Calculated properties

We ran rev-vdW-DF2 on Ta(NH2)Cp adsorbed on N-terminated ε-TaN(10-11) and found that its Ta-N bond length within the adsorbate is 2.54 Å.
We ran rev-vdW-DF2 on tantalum–CH<sub>3</sub>C(CH<sub>2</sub>)(CH<sub>3</sub>)N fragment on the Si-terminated TaSi<sub>2</sub>(10-12) surface and found that its Ta-N bond length within the adsorbate is 2.11 Å and its C-N bond length within the adsorbate is 1.53 Å.